According to r²SCAN, Sc$_{2}$AsTe [P6$_{3}$/mmc] has a thermal pressure coefficient along the a axis at 300 K of 2.6 MPa/K, a b-axis thermal pressure coefficient at 300 K of 2.6 MPa/K and a c-axis thermal pressure coefficient at 300 K of 2.6 MPa/K.

According to r²SCAN, VS [Cmcm] has a thermal pressure coefficient along the a axis at 300 K of 2.7 MPa/K, a b-axis thermal pressure coefficient at 300 K of 2.7 MPa/K and a c-axis thermal pressure coefficient at 300 K of 3.3 MPa/K.

At the r²SCAN level, Ag$_{2}$CuSbS$_{4}$ [I-42m] shows a thermal pressure coefficient along the a axis at 300 K of 1.4 MPa/K, a b-axis thermal pressure coefficient at 300 K of 1.4 MPa/K and a c-axis thermal pressure coefficient at 300 K of 1.5 MPa/K.

According to r²SCAN, Hf$_{3}$AlN [Cmcm] has a thermal pressure coefficient along the a axis at 300 K of 3.0 MPa/K, a b-axis thermal pressure coefficient at 300 K of 3.5 MPa/K and a c-axis thermal pressure coefficient at 300 K of 3.3 MPa/K.

At the r²SCAN level, InAlP$_{2}$ [I-42d] shows a thermal pressure coefficient along the a axis at 300 K of 1.0 MPa/K, a b-axis thermal pressure coefficient at 300 K of 1.0 MPa/K and a c-axis thermal pressure coefficient at 300 K of 0.96 MPa/K.

According to r²SCAN, calcite-type scandium borate has a thermal pressure coefficient along the a axis at 300 K of 2.1 MPa/K, a b-axis thermal pressure coefficient at 300 K of 2.1 MPa/K and a c-axis thermal pressure coefficient at 300 K of 2.9 MPa/K.

According to r²SCAN, Cu$_{2}$InGaSe$_{4}$ [I-4] has a thermal pressure coefficient along the a axis at 300 K of 1.8 MPa/K, a b-axis thermal pressure coefficient at 300 K of 1.8 MPa/K and a c-axis thermal pressure coefficient at 300 K of 1.8 MPa/K.

According to r²SCAN, hexagonal Laves phase ScRu$_{2}$ has a thermal pressure coefficient along the a axis at 300 K of 5.8 MPa/K, a b-axis thermal pressure coefficient at 300 K of 5.8 MPa/K and a c-axis thermal pressure coefficient at 300 K of 3.3 MPa/K.

At the r²SCAN level, CaIr$_{2}$Ge$_{2}$ [I4/mmm] shows a thermal pressure coefficient along the a axis at 300 K of 3.5 MPa/K, a b-axis thermal pressure coefficient at 300 K of 3.5 MPa/K and a c-axis thermal pressure coefficient at 300 K of 3.8 MPa/K.

At the r2SCAN+U level, nickel orthotellurate [R3] shows a thermal pressure coefficient along the a axis at 300 K of 4.0 MPa/K, a b-axis thermal pressure coefficient at 300 K of 4.0 MPa/K and a c-axis thermal pressure coefficient at 300 K of 3.9 MPa/K.

At the r²SCAN level, tetragonal pentamolybdenum trisilicide shows a thermal pressure coefficient along the a axis at 300 K of 4.7 MPa/K, a b-axis thermal pressure coefficient at 300 K of 4.7 MPa/K and a c-axis thermal pressure coefficient at 300 K of 5.4 MPa/K.

At the r²SCAN level, Sn$_{3}$Ge [P-4m2] shows a thermal pressure coefficient along the a axis at 300 K of 0.95 MPa/K, a b-axis thermal pressure coefficient at 300 K of 0.95 MPa/K and a c-axis thermal pressure coefficient at 300 K of 0.94 MPa/K.

At the r²SCAN level, ZnIn$_{2}$SnO$_{6}$ [R3] shows a thermal pressure coefficient along the a axis at 300 K of 3.7 MPa/K, a b-axis thermal pressure coefficient at 300 K of 3.7 MPa/K and a c-axis thermal pressure coefficient at 300 K of 3.4 MPa/K.

According to r²SCAN, 15R-silicon carbide [R3m] has a thermal pressure coefficient along the a axis at 300 K of 1.6 MPa/K, a b-axis thermal pressure coefficient at 300 K of 1.6 MPa/K and a c-axis thermal pressure coefficient at 300 K of 1.6 MPa/K.

According to r²SCAN, La$_{3}$V$_{2}$N$_{6}$ [I4/mmm] has a thermal pressure coefficient along the a axis at 300 K of 4.3 MPa/K, a b-axis thermal pressure coefficient at 300 K of 4.3 MPa/K and a c-axis thermal pressure coefficient at 300 K of 4.1 MPa/K.

At the r²SCAN level, BaBiO(BO$_{3}$) [Pnma] shows a thermal pressure coefficient along the a axis at 300 K of 2.5 MPa/K, a b-axis thermal pressure coefficient at 300 K of 3.0 MPa/K and a c-axis thermal pressure coefficient at 300 K of 2.0 MPa/K.